low-density amorphous InGaZnO4 (4.75 g/cm³), O atom (bonded to 2 In and 1 Ga; 1.81 Å from the defect) at interstitial H (charge -1; as a hydroxyl; nearest metals Ga at 2.4 Å, Ga at 2.5 Å, Zn at 2.5 Å, Zn at 3.2 Å and In at 3.4 Å) by HSE06 on r2SCAN geometries (remark: such values missed their lab check; a learned potential made the glass; metals trap two of the electrons, and in HSE06 such forms are almost never as stable as charge +1; includes a lasting rearrangement of the glass; the sign means little, as η is near 1) → nuclear quadrupole coupling constant C_Q of ¹⁷O 2.89 MHz